| crystal | symmetry | system | functional | remark | result |
|---|---|---|---|---|---|
| gaseous COI2 | - | name: diiodooxocarbon | G0W0@ωB97X-D3(BJ)//ωB97X-D3(BJ) | not checked against measurements | binding energy of occupied level 9 (counted from the highest, with levels of like energy grouped) 22.1 eV; binding energy of occupied level 10 (counted from the highest, with levels of like energy grouped) 23.3 eV; binding energy of occupied level 11 (counted from the highest, with levels of like energy grouped) 34.1 eV |
| RP-phase Ba4Zr3O10 | - | (001) film at 0% biaxial strain, space group I4/mmm, the ideal Ruddlesden-Popper cell's axes a ≤ b | PBEsol on r2SCAN+rVV10 geometries | not checked against measurements | mean Born effective charge of Ba along a 2.65 e; mean Born effective charge of Ba along b 2.65 e; mean Born effective charge of Ba along c 2.88 e; mean Born effective charge of Zr along a 6.02 e; mean Born effective charge of Zr along b 6.02 e; mean Born effective charge of Zr along c 5.70 e |
| gaseous Rh(allyl)3 | - | name: tris(allyl)rhodium | G0W0@ωB97X-D3(BJ)//ωB97X-D3(BJ) | not checked against measurements | binding energy of occupied level 1 (counted from the highest, with levels of like energy grouped) 7.7 eV; binding energy of occupied level 2 (counted from the highest, with levels of like energy grouped) 8.0 eV; binding energy of occupied level 3 (counted from the highest, with levels of like energy grouped) 8.2 eV; binding energy of occupied level 4 (counted from the highest, with levels of like energy grouped) 8.5 eV; binding energy of occupied level 5 (counted from the highest, with levels of like energy grouped) 9.7 eV; binding energy of occupied level 6 (counted from the highest, with levels of like energy grouped) 10.6 eV |
| bixbyite In2O3 | - | nearest-neighbor Si_In–Si_In pair, charge +2, C1 symmetry, local vibrational mode: the 4th highest of 8 found about its light atoms | DFT (r2SCAN) | further local modes may be missing | angle of the motion from a ⟨110⟩ direction (for the defect's Si with the shorter distance to its nearest O) 26 degrees |
| TiN(111), with a full layer of NH in the places of the next N | - | surface N atom (bonded to 3 Ti, and to Mg of the adsorbate; level with the adsorbate-free surface's top heavy atom) beside the adsorbed product of the step N-H* + MgCp2 → N-Mg(C5H5)* + CpH, coverage 1.08 per nm² | PBEsol ΔSCF on r2SCAN+rVV10 geometries | its lab check passed, but had no case like this; an idealized termination; the product may have lower forms | core-level N 1s binding energy (from the Fermi level, calibrated to one measured line) 395.95 eV; core-level N 1s binding-energy shift (relative to the substrate's own line) -1.48 eV |
| initially unpassivated iridium (100) surface with iodine adsorbed to an areal density of 6.8 atoms/nm² | - | reaction I(g) → I(surface), 1.18 nm² cell | rev-vdW-DF2//r2SCAN+rVV10 | r2SCAN+rVV10 missed its lab check | mean reaction energy (from zero up to this coverage) -2.99 eV |
| Ge solute at the Σ19 (116)/[1-10] symmetrical tilt grain boundary of bcc Mo | - | substituting for Mo 1.6 Å from the boundary plane, one solute atom per 0.61 nm² | DFT (r2SCAN) | this method missed its lab check | segregation energy from a substitutional site in bulk Mo (negative if bound) -0.47 eV |
| adsorbate-free wurtzite-type ZnO(10-10) | - | surface Zn atom (bonded to 3 O, and to S of the adsorbate; 0.2 Å above the adsorbate-free surface's top heavy atom) beside reacted EtSH (split into C2H5S (on Zn) and H (on O)), coverage 0.75 per nm² | HSE06 ΔSCF on r2SCAN+rVV10 geometries | its lab check passed, but had no case like this; its calibration, in a metal, may not carry over; other products may be lower | core-level Zn 2p3/2 binding energy (from the vacuum level of the adsorbate-free surface, calibrated to one measured line) 1026.00 eV |
| oxygen vacancy in amorphous Sn–Zn–O (Sn:Zn = 1:2) | - | mean over 6 sites with 1 Sn + 3 Zn around the O site, Fermi level at the conduction band minimum, against ½O2 | hybrid DFT (HSE06) | a learned potential made the glass; not checked against measurements | formation energy (charge +2) 3.39 eV |
| amorphous In-Zn-O with In:Zn = 1:5 | - | Zn atom (bonded to 4 O; 3.21 Å from the defect) at an O vacancy (charge 0; the missing O was bonded to 2 In and 2 Zn; nearest metals In at 1.7 Å, Zn at 1.9 Å, Zn at 2.1 Å, In at 2.9 Å and Zn at 3.2 Å) | HSE06 on r2SCAN geometries | such values missed their lab check; a learned potential made the glass; it may ionize in a larger cell | quadrupole coupling C_Q of ⁶⁷Zn 16.6 MHz |
| Ti45C30N25 as a non-crystalline solid | - | melt-quenched | r2SCAN on PBEsol geometries | some light atoms bonded to each other; a learned potential made the glass | rough share of the projected density of states at the Fermi level (on Ti) 88 %; rough share of the projected density of states at the Fermi level (on C) 7 %; rough share of the projected density of states at the Fermi level (on N) 5 % |
| cubic BAs | F-43m | Cr_B center, charge +1, 2 unpaired electrons | PBEsol (partly with r2SCAN force constants) + T-matrix | not checked against measurements; leaves out scattering by the defect's spin or reorientation; from a small supercell, whose images affect the defect strongly | lowest resonant phonon-scattering frequency (sharp or broad, from the scattering phase shifts) 2.8 THz |